Within DFT (PBE), V(Si)^0 in nickel(II) orthosilicate (Ni2SiO4) (space group No. 227) (28-site supercell, all Δμ = 0 relative to the elemental phases) is found to have a formation energy of 7.35 eV.
Within MACE-MPA-0 (machine-learned potential), V(F)^0 in fluorite calcium fluoride (24-atom cell, Ca-rich growth conditions) is found to have a formation energy of 0.47 eV.
V(O)^0 (3-fold site) in monoclinic hafnia (24-atom cell, Hf-rich growth conditions) was studied in PET-OMat-S+D3(BJ) (machine-learned potential), where its formation energy equals 1.25 eV.
V(C)^0 in CN3Ti4 (space group No. 164) (32-site supercell, all Δμ = 0 relative to the elemental phases) was studied in RPBE (remark: doubtful: it includes the strain energy of another functional's geometry), where its formation energy equals 1.62 eV.
V(Pt)^0 in AlMo6Pt (space group No. 200) (32-site supercell, all Δμ = 0 relative to the elemental phases) was studied in PET-OMAD-S (machine-learned potential), where its formation energy equals 4.22 eV.
Within DFT (LDA), Si(C)^0 (site 3 of 6) in C6Si5Ti (space group No. 156) (48-site supercell, all Δμ = 0 relative to the elemental phases) (remark: doubtful: it includes the strain energy of another functional's geometry) is found to have a formation energy of 1.04 eV.
Within DFT (r2SCAN), V(Sn)^0 (next to 4 Al, 1 Ga and 4 Mn) in AlGaMn2Sn2 (space group No. 99) (24-site supercell, all Δμ = 0 relative to the elemental phases) is found to have a formation energy of 1.78 eV.
A neutral Se vacancy in Zr2SeTe3 (space group P3m1) (24-atom cell, from the pure elements) was studied in PET-MAD-S 1.6 (machine-learned potential) (remark: doubtful: it includes the strain energy of another functional's geometry), where its formation energy equals 3.54 eV.
Nb(Li)^0 in rhombohedral LN (space group No. 161) (40-site supercell, all Δμ = 0 relative to the elemental phases) was studied in MACE-MPA-0 (machine-learned potential), where its formation energy equals 0.71 eV.
V(Cu)^0 (site 2 of 2) in copper zinc tin sulfide (Cu2ZnSnS4) (space group No. 82) (32-site supercell, all Δμ = 0 relative to the elemental phases) was studied in DFT (PBE) (remark: doubtful: it includes the strain energy of another functional's geometry), where its formation energy equals 0.54 eV.
Within AM05, V(Si)^0 in sinoite (disilicon dinitride oxide) (30-site supercell, all Δμ = 0 relative to the elemental phases) (remark: doubtful: it includes the strain energy of another functional's geometry) is found to have a formation energy of 13.39 eV.
V(Sc)^0 (site 1 of 2) in AlN5Sc4 (space group No. 12) (30-site supercell, all Δμ = 0 relative to the elemental phases) was studied in PET-OMat-S (machine-learned potential), where its formation energy equals 8.86 eV.
Within DFT (PBE), C(i)^0 in Al3In (space group No. 139) (36-atom cell, In-rich growth conditions) (remark: doubtful: it includes the strain energy of another functional's geometry) is found to have a formation energy of 0.99 eV.
Li(i)^0 in GeN8Si5 (space group No. 6) (28-site supercell, all Δμ = 0 relative to the elemental phases) was studied in PET-OMat-S (machine-learned potential), where its formation energy equals -0.18 eV.
Within DFT (LDA), V(Bi)^0 in BiSbSe4Sn (space group No. 160) (28-site supercell, all Δμ = 0 relative to the elemental phases) is found to have a formation energy of 1.97 eV.
Within DFT (LDA), F(i)^0 in AlGa2P3 (space group No. 156) (24-site supercell, all Δμ = 0 relative to the elemental phases) (remark: doubtful: it includes the strain energy of another functional's geometry) is found to have a formation energy of -2.27 eV.
V(Ga)^0 in GaIn3Se4 (space group No. 156) (32-site supercell, all Δμ = 0 relative to the elemental phases) was studied in SevenNet-l3i5+D3(BJ) (machine-learned potential), where its formation energy equals 1.48 eV.
Ge(Si)^0 in Ge2Si (space group No. 12) (biaxial ε∥ = +0.5% in (001) ({311} in cubic indices), 36 atoms/cell, Ge-rich chemical potentials) was studied in DFT (PBE) (remark: doubtful: it includes the strain energy of another functional's geometry), where its formation energy equals 0.18 eV.
V(Si)^0 in α-diplatinum silicide (24-atom cell, Pt-rich growth conditions) was studied in DFT (PBE) (remark: doubtful: it includes the strain energy of another functional's geometry), where its formation energy equals 0.17 eV.
Within DFT (LDA), V(O)^0 in C2CaK2O6 (space group No. 12) (33-site supercell, all Δμ = 0 relative to the elemental phases) (remark: doubtful: it includes the strain energy of another functional's geometry) is found to have a formation energy of 5.49 eV.
Within SevenNet-0 (machine-learned potential), O(i)^0 in Bi3GeSbTe7 (space group No. 156) (36-site supercell, all Δμ = 0 relative to the elemental phases) (remark: doubtful: it includes the strain energy of another functional's geometry) is found to have a formation energy of -0.27 eV.
Within optB88-vdW, V(Se)^0 (site 1 of 3) in SSe3W2 (space group No. 156) (24-site supercell, all Δμ = 0 relative to the elemental phases) (remark: doubtful: it includes the strain energy of another functional's geometry) is found to have a formation energy of 2.70 eV.
Within PET-OMAD-S (machine-learned potential), H(i)^0 in rock-salt hafnium mononitride (32-atom cell, Hf-rich growth conditions) is found to have a formation energy of 1.40 eV.
V(N)^0 in MAX-phase AlNTi2 (32-site supercell, all Δμ = 0 relative to the elemental phases) was studied in DFT (PBEsol), where its formation energy equals 4.96 eV.